Y substituting for Sr in tetragonal SrPtAs (I4<sub>1</sub>md) (on 1 of 10 sublattice sites) was studied in PBEsol, where its substitution energy E<sub>sub</sub> equals -0.55 eV.
Within PBEsol+D3(BJ)+SOC, Al substituting for Nb in NbAu2 (P6/mmm) (1 in 9) (remark: doubtful) is found to have a substitution energy E<sub>sub</sub> of 0.83 eV.
Within HSE06, Sb substituting for Rh in A15 Nb<sub>3</sub>Rh (on 1 of 8 sublattice sites) is found to have a substitution energy E<sub>sub</sub> of 0.66 eV.
Br substituting for B in hexagonal TiB<sub>2</sub> (on 1 of 16 sublattice sites) was studied in r2SCAN, where its substitution energy E<sub>sub</sub> equals 10.39 eV.
Within PBEsol, Ga substituting for Zn (4-fold site) in tetragonal ordered BaMg<sub>0.5</sub>Zn<sub>1.5</sub>Si<sub>2</sub> (P-4m2) (on 1 of 12 sublattice sites) is found to have a substitution energy E<sub>sub</sub> of -0.23 eV.
Within HSE06, Au substituting for Zn (site 4 of 5) in 15R-ZnS (R3m) (on 1 of 15 sublattice sites) (remark: doubtful: it includes the strain energy of another functional's geometry) is found to have a substitution energy E<sub>sub</sub> of 3.36 eV.
Within r2SCAN+SOC, Si substituting for Al in cubic ZrCu<sub>4</sub>Al (F-43m) (on 1 of 4 sublattice sites) is found to have a substitution energy E<sub>sub</sub> of 1.13 eV.
Within vdW-DF-cx, S substituting for Se (3-fold site) in monoclinic In<sub>2</sub>ZrSe<sub>3</sub> (P2<sub>1</sub>/m) (on 1 of 12 sublattice sites) (remark: doubtful: it includes the strain energy of another functional's geometry) is found to have a substitution energy E<sub>sub</sub> of -0.51 eV.
Te substituting for S (site 6 of 6) in monoclinic ordered Hf<sub>0.5</sub>Ti<sub>0.5</sub>S<sub>1.5</sub>Se<sub>0.5</sub> (Cm) (on 1 of 18 sublattice sites) was studied in rVV10, where its substitution energy E<sub>sub</sub> equals 1.28 eV.
Within PBEsol, Pt substituting for Ti (12-fold site) in tetragonal Ti<sub>5</sub>Te<sub>4</sub> (I4/m) (on 1 of 15 sublattice sites) is found to have a substitution energy E<sub>sub</sub> of -0.03 eV.
Hf substituting for Ta (site 1 of 2) in trigonal ordered TaW<sub>0.5</sub>Mo<sub>0.5</sub>C<sub>2</sub> (P3m1) (on 1 of 8 sublattice sites) was studied in PBEsol, where its substitution energy E<sub>sub</sub> equals 0.61 eV.
Pd substituting for Fe (4-fold site) in orthorhombic Fe<sub>5</sub>B<sub>2</sub>Si (Fmmm) (on 1 of 20 sublattice sites) was studied in r2SCAN (remark: doubtful: it includes the strain energy of another functional's geometry), where its substitution energy E<sub>sub</sub> equals 1.21 eV.
Within PBEsol, La substituting for Sc in ScTaAl4 (F-43m) (1 in 4) is found to have a substitution energy E<sub>sub</sub> of 1.20 eV.
Within HSE06, Pb substituting for Ga (2-fold site) in monoclinic ScNiGa<sub>4</sub> (P2<sub>1</sub>/m) (on 1 of 16 sublattice sites) is found to have a substitution energy E<sub>sub</sub> of 1.25 eV.
Au substituting for Ta (site 1 of 3) in orthorhombic Ta<sub>5</sub>Si<sub>3</sub> (Fmmm) (on 1 of 20 sublattice sites) was studied in r2SCAN+SOC, where its substitution energy E<sub>sub</sub> equals 2.50 eV.
P substituting for S in orthorhombic Lu<sub>2</sub>S<sub>2</sub>Te (Immm) (on 1 of 10 sublattice sites) was studied in r2SCAN, where its substitution energy E<sub>sub</sub> equals 3.15 eV.